Calculated properties

Within r²SCAN, wurtzstannite Ag2ZnSnS4 is found to have an energy of formation of -0.51 eV/atom. Within MACE-MPA-0 (machine-learned potential), InSc3O6 (No. 148) is found to have an energy of formation of -3.17 eV/atom. Zr4InAlC2 (No. 187) was studied in MS2 (remark: doubtful: it includes the strain energy of another functional's geometry), where its energy of formation equals -0.76 eV/atom. Al2B4N5P (No. 8) was studied in LDA, where its energy of formation equals -0.88 eV/atom. BiSb2Se3 (No. 156) was studied in PBE+D3(BJ), where its energy of formation equals -0.28 eV/atom. 1T-TiSe2 (No. 164) was studied in PBE+D3(BJ), where its energy of formation equals -1.13 eV/atom. Within SevenNet-l3i5 (machine-learned potential), Pd4GeHf (No. 187) is found to have an energy of formation of -0.62 eV/atom. BaMg2Bi2 (No. 164) was studied in PET-OMat-S (machine-learned potential), where its energy of formation equals -0.58 eV/atom. Within PBE+D3(BJ), TaTi3Se8 (No. 164) is found to have an energy of formation of -1.04 eV/atom. Within GGA-PBEsol, W2AlN (No. 194) is found to have an energy of formation of -0.10 eV/atom. Within SevenNet-l3i5 (machine-learned potential), InLiO (No. 123) is found to have an energy of formation of -1.13 eV/atom. VCuNi (No. 44) was studied in PET-OMat-S (machine-learned potential), where its energy of formation equals -0.07 eV/atom. Within LDA, Al2AsSb (R3m) is found to have an energy of formation of -0.31 eV/atom. SrZrAs2 (No. 166) was studied in rev-vdW-DF2 (remark: doubtful: it includes the strain energy of another functional's geometry), where its energy of formation equals -1.19 eV/atom. Within PBE+U, Li4NbFe3O8 (No. 12) is found to have an energy of formation of -2.18 eV/atom. Within SevenNet-0 (machine-learned potential), Li2Cd2NP (R3m) is found to have an energy of formation of -0.15 eV/atom.